r2SCAN predicts that the (10$\bar{1}$1) surface plane of Hf$_3$Cu$_4$Ge$_2$ (P$\bar{6}$2m) has an E$_{ads}$ of CO (r2SCAN) of -2.54 eV. r2SCAN predicts that the (113) surface of Fe3Pd8 (C2/m) has an E$_{ads}$ of CO (r2SCAN) of -1.482 eV.